Computed values

Compound; Space group; System; Functional; Remark; Result
3C-carborundum; -; Cu(Si), 3C polytype, charge -2, spin 1/2, about C1 symmetry, nucleus: C with 3 Si at 1.80 to 1.83 Å and 1 Cu at 2.03 Å, 2.03 Å from the atom with the most spin; PBEsol on HSE06 geometries; -; "¹³C isotropic hyperfine parameter a_iso 14.5 MHz; dipolar part of the ¹³C hyperfine interaction, (A∥ − A_iso)/2 9.86 MHz; ∫(ρ↑ − ρ↓) dV over the atom's Voronoi cell 0.107 electrons"
C; Fd-3m; N on C's site next to N on C's site, charge +1, spin 1/2, about D3d symmetry, nucleus: C with 4 C at 1.54 Å, 4.36 Å from the atom with the most spin, mean of 6 alike; r2SCAN on HSE06 geometries; in a test radical the isotropic part was over 25% off the all-electron value; "¹³C isotropic hyperfine parameter a_iso 0.60 MHz; dipolar part of the ¹³C hyperfine interaction, (A∥ − A_iso)/2 0.20 MHz"
HfO2; Pca21; C on O's site next to C on O's site, charge +1, spin 1/2, on the O site with 4 Hf at a mean 2.18 Å and the O site with 4 Hf at a mean 2.18 Å, about C1 symmetry, nucleus: C with 1 C at 1.31 Å and 4 Hf at 2.23 to 2.58 Å, part of the defect and with the most spin; r2SCAN on HSE06 geometries; "the electron may be partly the host's own; in a test radical the isotropic part was over 25% off the all-electron value"; "¹³C isotropic hyperfine parameter a_iso 21.0 MHz; dipolar part of the ¹³C hyperfine interaction, (A∥ − A_iso)/2 28.1 MHz"
monoclinic zirconium(IV) oxide; P2_1/c, No. 14; C(O)-C(O) complex, charge +1, spin 1/2, on the O site with 3 Zr at a mean 2.09 Å and the O site with 3 Zr at a mean 2.09 Å, about C1 symmetry, nucleus: C with 1 C at 1.29 Å and 3 Zr at 2.33 to 2.67 Å, part of the defect and with the most spin; HSE06; -; "¹³C isotropic hyperfine parameter a_iso -1.48 MHz; dipolar part of the ¹³C hyperfine interaction, (A∥ − A_iso)/2 19.4 MHz; ∫(ρ↑ − ρ↓) dV over the atom's Voronoi cell 0.244 electrons; spin-up minus spin-down s occupation in the atom's PAW sphere 0.003 electrons; p-orbital spin population in the atom's PAW sphere 0.087 electrons"